{"compound": "Nb_4/TiN(111)-Ti (clean surface, Ti-terminated)", "system": "most stable structure located, not reacted with the substrate", "method": "r²SCAN+rVV10", "remark": "this method missed its lab check; the program warned about an electronic state; the slab's magnetism may be an artefact", "energy gain per atom on clustering of isolated adatoms (positive if clustering is favorable) [eV]": 0.57, "ΔE for detaching one adatom to infinite separation on the surface [eV]": 0.97}
{"compound": "Ru 3-atom cluster on dimerized Si(100)-(2×1) carrying a single Cl on every dimer atom", "system": "minimum-energy geometry found, adsorbate–surface reaction allowed", "method": "rev-vdW-DF2", "remark": "the same calculation in r2SCAN+rVV10 missed its lab check; an atom lies within the surface; may include a change of the surface itself; it reacts with the surface, and a lower structure may well be missing", "energy gain per atom on clustering of isolated adatoms (positive if clustering is favorable) [eV]": 0.73}
{"compound": "cluster of 2 Fe atoms on α-cristobalite SiO₂(101) terminated by 2.4 OSi(CH3)3 and 2.4 OH groups per square nanometer", "system": "most stable structure located, not reacted with the substrate", "method": "HSE06+D3(BJ)//r²SCAN+rVV10", "remark": "the same calculation in r2SCAN+rVV10 missed its lab check; may include a change of the surface itself; an atom lies within the surface; rests on an intact structure that is metastable against reacting with the surface; the flat form isn't level", "energy gain per atom on clustering of isolated adatoms (positive if clustering is favorable) [eV]": 0.26, "ΔE for detaching one adatom to infinite separation on the surface [eV]": 0.52, "average binding energy per atom of the supported cluster, free-atom reference (positive = bound) [eV]": 0.81}
{"compound": "1T-SnS₂-monolayer-supported Bi5 cluster", "system": "most stable structure located, not reacted with the substrate", "method": "r²SCAN+rVV10", "remark": "this method missed its lab check; the intact adatom is only metastable", "energy gain per atom on clustering of isolated adatoms (positive if clustering is favorable) [eV]": 1.51, "ΔE for detaching one adatom to infinite separation on the surface [eV]": 1.57}
{"compound": "Sn2 cluster on Rh(111)", "system": "most stable structure located, not reacted with the substrate", "method": "DFT (PBEsol)", "remark": "the same calculation in r2SCAN+rVV10 missed its lab check", "energy gain per atom on clustering of isolated adatoms (positive if clustering is favorable) [eV]": 0.06, "ΔE for detaching one adatom to infinite separation on the surface [eV]": 0.12}
{"compound": "a 5-atom Fe cluster on monolayer MoSe2", "system": "lowest form found, unreacted with the surface", "method": "rev-vdW-DF2", "remark": "the same calculation in r2SCAN+rVV10 missed its lab check; a cluster changed between flat and heaped in this method; the flat form isn't level", "energy gain per atom on clustering of isolated adatoms (positive if clustering is favorable) [eV]": 1.03, "E_f/atom, referenced to the bulk metal [eV]": 2.15, "average binding energy per atom of the supported cluster, free-atom reference (positive = bound) [eV]": 2.88}
{"compound": "a 2-atom Au cluster on bare RuAl(110)", "system": "lowest form found, unreacted with the surface", "method": "r²SCAN+rVV10", "remark": "this method missed its lab check; the program warned about an electronic state; the slab's magnetism may be an artefact", "energy gain per atom on clustering of isolated adatoms (positive if clustering is favorable) [eV]": 0.05, "ΔE for detaching one adatom to infinite separation on the surface [eV]": 0.10, "E_f/atom, referenced to the bulk metal [eV]": 0.10, "average binding energy per atom of the supported cluster, free-atom reference (positive = bound) [eV]": 3.72}